Calculated properties

Formula, Space group, Case, Functional, Remark, Result
rhombohedral CSY2, R-3m, -, r²SCAN+rVV10, -, formation energy from the elements -1.6 eV atom⁻¹
hexagonal Bi2MnY6, P-62m, -, r²SCAN, -, crystallographic density D_x 6.35 g/cc; energy relative to competing phases -51 meV per atom; E_coh per atom 4.19 eV atom⁻¹; DOS at E_F 0.30 per eV per atom
hexagonal CaCu2Ga3, P6/mmm, -, r²SCAN, -, net spin moment 0.0 μ_B/atom
orthorhombic AlInS2Se, Cmc21, -, HSE, -, theoretical min. direct gap 2.93 eV; crystallographic density D_x 3.70 g/cc; energy relative to competing phases 38 meV per atom
MgHg2CdTe4, I-42m, "temperature: 300, mass of: Hg, mass: 112.4", "Boltzmann equation in r²SCAN, with Hg's mass set to 112.4", -, "average lattice thermal conductivity at 300 K (BTE, r2SCAN) with the atomic mass of one element changed 1.08 W/m·K; lattice thermal conductivity along the most conductive direction at 300 K (BTE, r2SCAN, atomic mass of one element changed) 1.12 W/m·K; lowest directional κ_L at 300 K (r2SCAN, phonon BTE, mass of one element altered) 0.99 W/m·K; ratio of κ_ph along the most conductive direction to that along the least conductive at 300 K with one element assigned a different mass (Boltzmann transport, r²SCAN meta-GGA) 1.13; orientationally averaged lattice thermal conductivity κ_l at 300 K with monoisotopic elements and mass substitution on one species (Peierls–Boltzmann equation, r2SCAN) 1.08 W/m·K; average frequency-normalised phonon broadening at 300 K from Boltzmann transport in r2SCAN with a modified mass for one element 4.49 %"
lithium niobite (LiNbO2), -, -, r²SCAN, -, electronic contribution to the dielectric constant from r2SCAN 8.26
TiV6Mo5, Cmmm, -, r²SCAN+rVV10, the magnetic order is undecided, net spin moment 0.1 μ_B/atom
tetragonal CaGa2Mg4, P42/mnm, -, r²SCAN with the coupling to phonons, -, "linear specific heat coefficient γ_el (r2SCAN, incl. any SOC correction) 12.05 mJ/(mol K²)"
SnVO(PO4), P-1, -, r²SCAN+U, -, net spin moment 0.0 μ_B/atom
orthorhombic NaS2Tl, Pna21, -, r²SCANh, -, mean atomic volume 28 Å^3/atom
rhombohedral Mg4Zr3, R-3m, -, r²SCAN, -, crystallographic density D_x 3.82 g/cc; energy relative to competing phases 47 meV per atom; E_coh per atom 3.39 eV atom⁻¹; DOS at E_F 0.74 per eV per atom
C49 HfSi2, Cmcm, -, r²SCAN+rVV10, -, formation energy from the elements -0.6 eV atom⁻¹